{"compound": "tetragonal InPt₂La₂", "space_group": "P4/mbm", "system": "Al_{In} defect, substituted fraction x = 1/6", "method": "r²SCAN-L", "remark": "doubtful: it includes the strain energy of another functional's geometry", "substitution energy [eV]": 0.46}
{"compound": "rhombohedral Bi₂BaO₄", "space_group": "R3̄m", "method": "TASK", "hole mass (harmonic mean over directions) [m_e]": 1.219}
{"compound": "Hf2TiSnTe6S2", "space_group": "P2/m", "method": "rev-vdW-DF2", "formation energy [eV/atom]": -0.77}
{"compound": "monoclinic ZrMg₂O₄", "space_group": "C2/m", "system": "Va_{Mg}⁰ defect, 42-atom supercell", "method": "HSE06", "mean outward shift of the defect site's first shell of neighbours [Å]": 0.292, "largest shift of a host atom [Å]": 0.487}